When orthorhombic LaIrAl<sub>4</sub> (Cmcm) is calculated with r2SCAN, the R at λ = 450 nm is 52 %, the R at λ = 550 nm is 54 %, the R at λ = 633 nm is 59 % and the R at λ = 650 nm is 60 %.

We ran r2SCAN on tetragonal Rh<sub>4</sub>Pt<sub>2</sub>Sn<sub>2</sub>B (I4/mmm) and found that its R at λ = 450 nm is 58 %, its R at λ = 550 nm is 63 %, its R at λ = 633 nm is 63 % and its R at λ = 650 nm is 63 %.